DFT results

compound  symmetry  system  theory  remark  result
InGaZnO4  P2/m  Zn antisite on the Ga site (Zn_Ga), cation-ordered structure, lowest-energy configuration for each charge state  DFT-HSE06  the supercell may bias an open shell's anisotropy; not checked against measurements  biaxial strain coefficient of the formation energy, (001) plane, tensile strain positive, charge state q = 0 -43 meV/%; formation energy change per unit tensile strain under [100] uniaxial stress, defect charge 0 -15 meV/%
the reaction CH3CH2CH3* → CH3CH2CH2* + H* on W(110)  -  -  rev-vdW-DF2  not checked against measurements  reaction energy with each species adsorbed separately -0.82 eV
ZrO2  Pca2_1  substitutional Ir on the Zr site (Ir_Zr)  DD-RSH-CAM  spin-orbit coupling matters here, and is left out; less sure for a partly filled d or f shell  (+2/+1) double donor level above the valence band 1.67 eV; (+2/+1) double donor level below the conduction band 4.79 eV; (+1/0) donor level above the valence band 2.36 eV; (+1/0) donor level below the conduction band 4.11 eV; (0/-1) acceptor level above the valence band 3.15 eV; (0/-1) acceptor level below the conduction band 3.32 eV
Al0.75Sc0.25N:Hf with compensating cation vacancies, layered hexagonal with the layers fixed flat, cation-site fractions 12.5% Hf and 4.17% vacant  -  fully relaxed Al28Sc12Hf6N48 supercell, one special quasi-random structure  r²SCAN+rVV10  -  mean Bader charge on Al atoms 2.51 e; mean Bader charge on Hf atoms 2.35 e; mean Bader charge on Sc atoms 1.89 e; mean Bader charge on N atoms -2.23 e
α-cristobalite SiO2 cut along the (101) plane and hydroxylated to 4.9 Q³ Si–OH groups per nm²  -  etch step (*O)3Si(CH3) + H(g) → (*O)3Si(CH2•) + H2(g) (H• taking H), 1.63 nm² slab model  transition-state theory on HSE06-D3(BJ)//r²SCAN+rVV10  this method missed its lab check on barriers; semilocal DFT tends to lower or remove radicals' barriers  log10 of the reaction rate per free site in s⁻¹ from the gas phase at 1 Torr and 25 °C 0.3; log10 of the reaction rate per free site in s⁻¹ from the gas phase at 1 Torr and 250 °C 2.5; log10 of the reaction rate per free site in s⁻¹ from the gas phase at 1 Torr and 600 °C 3.7
t-phase ZrO2 (P42/nmc) with 6.25% Gd (cation-site basis) and 1.56% compensating O vacancies (O-site basis)  -  ε_xx = ε_yy = 0% referred to the polar phase's (111) plane, this phase's own lowest-energy orientation, one SQS realization, Zr30Gd2O63  r²SCAN+rVV10  this method missed its lab check  relative energy (polar Pca2_1 film = 0) -0.4 meV per formula unit
diamond cubic Si  Fd-3m  B on Si's site next to interstitial C, charge 0, spin 1/2, about C2v symmetry, nucleus: Si with 1 C at 1.87 Å and 3 Si at 2.34 to 2.44 Å, 1.87 Å from the atom with the most spin, mean of 2 alike  DD-PBE0 on HSE06 geometries  the isotropic part lacks core polarization  ²⁹Si isotropic hf coupling (A_xx + A_yy + A_zz)/3 22.8 MHz; silicon-29 dipolar hyperfine coupling constant (A∥ − A_iso)/2 0.45 MHz
H3O⁺-promoted hydrolysis of the Ge–Cl bond of Ge(OH)3-Cl in aqueous acid  -  extra explicit waters: 3, etchant: 1 M, mechanism: associative  ωB97M-V/SMD//B3LYP-D4  this method missed its lab check; probably too high, as the hydronium must stay beside the bond  ΔE_el(separated reactants → reactant complex) -39.7 kJ/mol; ΔE_elec of TS1 (Ge-O formation) vs. separated reactants -25.6 kJ/mol; electronic energy of adduct IM1 with respect to the separated reactants -39.2 kJ/mol; ΔE_elec of transition state TS2 (2-fold H transfer) vs. separated reactants -0.5 kJ/mol; electronic energy of the second intermediate (adduct) relative to the isolated reactants -8.2 kJ/mol; electronic energy of TS3 (Ge-Cl bond cleavage) relative to the separated reactants 1.4 kJ/mol